formula & space group & method & electron effective mass [m_e] \\
\hline
C8H18N2O4 & C2/m & r2SCAN+rVV10 & 2.50 \\
Mn3Fe3(PO4)4 & P21 & r2SCAN+U & 0.66 \\